- Zr2FePdBi2 (I-42d, tetragonal): r2SCAN shifted to the HSE06 gap refractive index at 589 nm (across c) 5.88, refractive index at 589 nm (along c) 5.71
- C20H14F2 (P21/c, monoclinic): r2SCAN+rVV10 shifted to the HSE06 gap refractive index at 589 nm (along b) 1.83, refractive index at 589 nm (at 19° from a) 2.04, refractive index at 589 nm (at 29° from c) 2.33
- PbY2I2 (P-3m1): r2SCAN+rVV10 shifted to the HSE06 gap refractive index at 589 nm (across c) 1.63, refractive index at 589 nm (along c) 3.43
- In2SnS4 (Cmcm): r2SCAN shifted to the HSE06 gap refractive index at 589 nm (along a) 4.35, refractive index at 589 nm (along b) 3.51, refractive index at 589 nm (along c) 3.81